Compound & Theory & Remark & Thermochemical onset at 0 K [eV] \\
\hline
dissociative electron attachment to gas-phase RhHF2 yielding H⁻ and RhF2 & ωB97M-V//ωB97X-D3(BJ) & not checked against measurements & 1.23 \\
the gas-phase dissociative ionization e⁻ + RhClBr → RhCl + Br⁺ + 2 e⁻ & CCSD(T)//ωB97X-D3(BJ) & not checked against measurements & 14.31 \\
gas-phase dissociative electron attachment e⁻ + BMe2(OH) → BMe2⁻ + OH & PBE0-D3(BJ)//ωB97X-D3(BJ) & not checked against measurements & 6.31 \\
gas-phase dissociative electron attachment e⁻ + MgCpH → MgH + Cp⁻ & PBE0-D3(BJ)//ωB97X-D3(BJ) & not checked against measurements & 1.80 \\
gas-phase dissociative electron attachment e⁻ + WO2Et2 → W(O)Et2⁻ (rearranged) + O & B2GP-PLYP-D3(BJ)//ωB97X-D3(BJ) & not checked against measurements & 5.65 \\
electron-attachment-induced fragmentation of vapor-phase La(SiH3)Cl2 into La(SiH3)Cl⁻ and neutral Cl & PBE0-D3(BJ)//ωB97X-D3(BJ) & not checked against measurements & 3.93 \\
IrH(CO)3⁻ + CO channel of dissociative attachment to IrH(CO)4 in the gas phase & PBE0-D3(BJ)//ωB97X-D3(BJ) & not checked against measurements & -0.17 \\
dissociative electron attachment to gas-phase MoS2 yielding S⁻ and MoS & r2SCAN-D4//ωB97X-D3(BJ) & not checked against measurements & 2.63 \\